Simulation summary

We ran DD-RSH-CAM on a Cr_Y center in YAG (Y3Al5O12) in No. 230 and found that its nearest-neighbour Cr–O distance, charge state +3 is 1.89 Å, its Cr off-site displacement, q = +3 is 0.60 Å, its nearest-neighbour Cr–O distance, charge state +2 is 1.88 Å, its Cr off-site displacement, q = +2 is 0.62 Å, its nearest-neighbour Cr–O distance, charge state 0 is 1.97 Å and its Cr off-site displacement, q = 0 is 0.58 Å.